Simulation summary

| crystal | symmetry | method | remark | result |
|---|---|---|---|---|
| BaAl2H2 | P-3m1 | PET-OMAD-S (machine-learned potential) | without LO-TO splitting | highest phonon wavenumber at q = 0 (without LO–TO splitting) 1357 1/cm |
| Ge6SiO8 | F-43m | HSE | - | calculated electronic band gap 3.41 eV |